Computed values

Compound & Space group & System & Functional & Ionization potential [eV] \\
\hline
CuCsSe(100) & No. 63 & t$_{film}$ = 8.2 Å & r²SCAN+rVV10+SOC & 2.86 \\
ordered Tl$_2$S$_{0.5}$Se$_{0.5}$(010) & No. 12 & t$_{film}$ = 8.7 Å & vdW-DF2 & 4.30 \\
scheelite-type MoBaO$_4$(001) & - & t$_{film}$ = 6.3 Å & PBEsol & 6.75 \\
Te$_2$As$_2$Se & No. 166 & sheet, 3 ML & mTASK & 4.51 \\
HfRb$_4$Te$_4$(110) & No. 121 & t$_{film}$ = 5.2 Å & PBEsol & 3.96 \\
GdZnAsO & P4/nmm & (100) surface, 5.9 Å film & r2SCAN & 3.63 \\
TlLuS$_2$(11$\bar{2}$0) & No. 166 & t$_{film}$ = 7.7 Å & HSEsol & 5.33 \\
SnSSe & - & neutral S-on-Se antisite in a sheet, 24-atom cell & MS0 & 6.67 \\